DFT results

[optPBE-vdW] rhombohedral PbB2SnO6 [R-3, rhombohedral]: atomic volume = 12.5 Å3/atom
[GGA-PBEsol] MgBeGe2P4 [I-4], -2.4% biaxial strain in the (001) plane (remark: doubtful): static dielectric constant ε_0 = 12.6
[GGA-PBEsol] tetragonal Zn4SeS2Te [I-4, tetragonal], (100) plane strained biaxially by +2%, remaining dimensions unchanged: energy relative to the unstrained structure = 7.614 meV atom⁻¹, average in-plane stress (tensile positive) = 2.662 GPa
[r²SCAN] MgCdZn2S4 [Cm], +0.8% biaxial strain in the (001) plane: maximum first-shell bond length around cadmium = 2.540 Å, lattice strain perpendicular to the (001) planes = -0.892 %